DFT results

Crystal & Symmetry & System & Method & Energy of formation [eV] \\
\hline
rhombohedral ordered Cd$_{0.5}$Hg$_{0.5}$Te & R3m & neutral antisite mercury on the tellurium sublattice (next to 3 Cd and 1 Hg), 28-atom simulation cell, with respect to the elemental phases & GGA-PBE & 1.77 \\